Computed values

According to PBEsol, Ag1 Au1 Pd6 Zn4 (I4/mmm) has a mean atomic volume of 14.3 Å³/atom.
At the CHGNet 0.3.0 (machine-learned potential) level, CaSnO3 (R-3) (-4.5% biaxial strain in the (0001) plane) shows a total energy per atom referenced to zero strain of 35.81 meV/atom and a mean in-plane stress σ_∥ (positive = tensile) of -9.533 GPa.
At the HSE06 level, La5 Sn1 Zn2 (I4/mcm) shows a computed band-gap energy of 0.00 eV.
According to CHGNet 0.3.0 (machine-learned potential), Cu2 F6 Mg1 (P-31m) (remark: without LO-TO splitting) has a highest-frequency Γ mode without LO–TO splitting of 451 1/cm.